DFT results

When one magnesium atom on free-standing monolayer 1H-MoTe2 with oxygen in place of one tellurium of the upper face (landing site when arriving from above, periodic 63-atom sheet) is calculated with HSE06+rVV10 on r²SCAN+rVV10 geometries, the HOMO level, with the atom-side vacuum level as zero is -4.53 eV and the lowest unoccupied molecular orbital (LUMO) energy with respect to the vacuum on the atom's side of the sheet is -3.85 eV.
We ran HSE06+rVV10 on r²SCAN+rVV10 geometries on lone hafnium atom on a free-standing one-layer 1T-HfSe2 membrane with two Se vacancies, one in each face and as near each other as possible (adsorbed state, 46-atom supercell of the sheet) (remark: the spin state depends on the k-mesh) and found that its HOMO level, with the atom-side vacuum level as zero is -4.68 eV and its lowest unoccupied molecular orbital (LUMO) energy with respect to the vacuum on the atom's side of the sheet is -4.36 eV.
When one cesium atom on an unsupported 1T-phase HfS2 monolayer with one sulfur vacancy on the upper side (landing site when arriving from above, periodic 47-atom sheet) is calculated with r²SCAN+rVV10, the HOMO level, with the atom-side vacuum level as zero is -4.01 eV and the lowest unoccupied molecular orbital (LUMO) energy with respect to the vacuum on the atom's side of the sheet is -3.92 eV.
When one V atom on free-standing monolayer 1H-MoS2 with Nb in place of one Mo (where it lands, in a periodic sheet of 81 atoms) is calculated with HSE06+rVV10 on r²SCAN+rVV10 geometries, the HOMO level, with the atom-side vacuum level as zero is -4.79 eV and the lowest unoccupied molecular orbital (LUMO) energy with respect to the vacuum on the atom's side of the sheet is -3.79 eV.
We ran HSE06+rVV10 on r²SCAN+rVV10 geometries on lone calcium atom on a free-standing one-layer 1T-HfS2 membrane with two S vacancies, one in each face and as near each other as possible (adsorbed state, 46-atom supercell of the sheet) (remark: the spin state depends on the k-mesh) and found that its HOMO level, with the atom-side vacuum level as zero is -4.13 eV and its lowest unoccupied molecular orbital (LUMO) energy with respect to the vacuum on the atom's side of the sheet is -3.84 eV.
We ran r²SCAN+rVV10 on Ta on free-standing pristine 1L 1H-WSe2 under +4% biaxial strain (tensile) (adsorbed state, 81-atom supercell of the sheet) and found that its HOMO level, with the atom-side vacuum level as zero is -4.45 eV and its lowest unoccupied molecular orbital (LUMO) energy with respect to the vacuum on the atom's side of the sheet is -4.22 eV.
When one niobium atom on free-standing monolayer 1H-MoSe2 with a vacancy of one molybdenum and all its six selenium neighbours (adsorbed state, 74-atom supercell of the sheet) is calculated with HSE06+rVV10 on r²SCAN+rVV10 geometries, the HOMO level, with the atom-side vacuum level as zero is -5.63 eV and the lowest unoccupied molecular orbital (LUMO) energy with respect to the vacuum on the atom's side of the sheet is -5.19 eV.
We ran HSE06+rVV10 on r²SCAN+rVV10 geometries on lone rhenium atom on a free-standing one-layer 1T-PtS2 membrane with two S vacancies, one in each face and as near each other as possible (adsorbed state, 46-atom supercell of the sheet) and found that its HOMO level, with the atom-side vacuum level as zero is -6.08 eV and its lowest unoccupied molecular orbital (LUMO) energy with respect to the vacuum on the atom's side of the sheet is -4.67 eV.